Computed values

Compound, Space group, Theory, Result
MgPd6Cu5, Cmmm, r2SCAN, bare Drude plasma energy 5.43 eV; −Re(ε)/Im(ε) at a wavelength of 633 nm 0.43; solar absorptivity of the opaque material 37 %; visible transmittance T_vis at a film thickness of 10 nm 25 %; width of the hyperbolic frequency range 0.00 eV; average interband ε₂ between 800 and 2500 nm 24
Rb3LuP2S8, P21, r2SCAN+rVV10, atomic volume 25.9 Å³ per atom
C9H13NO3S2, Pmn21, r2SCAN+rVV10, atomic volume 9.2 Å³ per atom
Hf4CN, Imma, r2SCAN, real permittivity ε′ at 633 nm 1.7; ε2 at 633 nm 16